DFT results

crystal & symmetry & system & theory & remark & phonon frequency at 50% thermal conductivity accumulation [THz] & MFP at the 50% point of the phonon thermal conductivity accumulation function [nm] \\
\hline
3C-SiC & F-43m & Mn on Si's site, charge +1, 2 unpaired electrons, no free-carrier scattering, 1e20 defects/cm³, 300 K, relaxation-time approximation & PBEsol (partly with r2SCAN force constants) + T-matrix and Boltzmann transport & the same calculation in r2SCAN missed its lab check on dopants that give free carriers; the defect's scattering is probably a little low; leaves out scattering by the defect's spin or reorientation; may not be converged in the phonon mesh; from a small supercell, whose images affect the defect strongly & 3.3 & 940 \\